| Formula | Symmetry | Method | Remark | E_form [eV atom⁻¹] | measured |
|---|---|---|---|---|---|
| Ti3Al5 | Fmm2 | SCAN | - | -0.2 | - |
| Ta3CuAl2 | P2/m | LDA | doubtful: it includes the strain energy of another functional's geometry | -0.1 | - |
| MgZr2Rh | P4mm | HSE06 | doubtful: it includes the strain energy of another functional's geometry | -0.5 | - |
| YTiIr2 | P4/mmm | r2SCAN+D3(BJ) | - | -0.9 | - |
| AlGe2Sb | I-42d | SCAN+rVV10 | doubtful: it includes the strain energy of another functional's geometry | 0.0 | - |
| Cu3Sn4 | C2/m | LDA | doubtful: it includes the strain energy of another functional's geometry | 0.0 | - |
| NbPtGa | F-43m | SCAN | - | -0.9 | - |
| magnesium cyanamide (MgCN2) | Pnma | LDA | doubtful: it includes the strain energy of another functional's geometry | -0.8 | MgCN2 (R-3m): formation enthalpy = -60.3 kcal/mol (298 K) |
| ScLaCuGa | F-43m | rVV10 | - | -0.3 | - |
| LaAg2Au2 | Immm | mBEEF | - | -0.5 | - |
| L12 AuTi3 | - | HSE06 | - | -0.2 | - |
| Ti3NiRh2 | P4/mmm | LDA | doubtful: it includes the strain energy of another functional's geometry | -0.6 | - |
| ordered In0.5Ga0.5Se | C2/c | PBEsol+D3 | doubtful: it relaxed to a cell whose proportions differ from the given one's by over 8% | -0.5 | - |
| ordered HgS0.25Te0.75 | Cm | optB88-vdW | - | -0.2 | - |
| SrCaAg2Au2Si4 | C222 | LDA | - | -0.5 | - |
| Ta2W2S7Se | P3m1 | optB86b-vdW | doubtful: it includes the strain energy of another functional's geometry | -0.9 | - |
| Zr2Nb4C3 | P-3m1 | PBEsol | - | -0.6 | - |
| RhAg2Zn4 | I4/mmm | r2SCAN | - | -0.2 | - |
| Ag2Al2SeS3 | C2 | LDA | - | -0.8 | - |
| RuAsSe | P21/c | r2SCAN+D3(BJ)-ATM | doubtful: it includes the strain energy of another functional's geometry | -0.5 | - |
| KCoS2 | R3m | PBEsol | - | -0.7 | - |
| HfZr4TaN6 | P3m1 | LDA | - | -2.0 | - |
| ordered Ag2Te0.5Se2.5 | I4/m | SevenNet-l3i5 (machine-learned potential) | - | 0.0 | - |
| NaLi2F3 | Immm | mBEEF | - | -3.1 | - |
| Ca4SiGeO8 | F222 | HSE06 | - | -2.9 | - |
| Mg3Sc4Ta | P4/mmm | PBEsol | - | 0.0 | - |
| BiSbNb2O8 | Cm | SevenNet-0 (machine-learned potential) | - | -2.1 | - |
| TaWAs2 | Imm2 | PBEsol | - | -0.3 | - |
| CsKGaCl5 | Imm2 | PET-OMat-S (machine-learned potential) | - | -1.7 | - |
| Be2Cd3STe4 | R3m | r2SCAN | - | -0.4 | - |
| GeSn3O8 | Pmmm | r2SCAN | - | -1.8 | - |
| antiperovskite Mn3AgN | - | MACE-MPA-0 (machine-learned potential) | not the ground state | -0.1 | - |